Simulation summary

Task: estimate the r2SCAN+SOC result for In substituting for Zn (next to 4 Te) in Cd2Zn2STe3 [Pm] (1 in 8) (remark: doubtful: it includes the strain energy of another functional's geometry).
Answer: substitutional energy 1.07 eV

Q: What does r2SCAN meta-GGA give for Ge replacing Mn in L10 manganese aluminum (sublattice concentration 1/16)?
A: The substitutional energy is 1.12 eV.

Q: What does r2SCAN meta-GGA give for Ge substituting for Al in LiHfPtAl [F-43m] (1 in 8)?
A: The substitutional energy is 1.61 eV.

Q: What does PET-OMat-S+D3(BJ) (machine-learned potential) give for Al substituting for Cd (site 5 of 7) in Cd7STe6 [R3m] (1 in 21)?
A: The substitutional energy is -0.03 eV.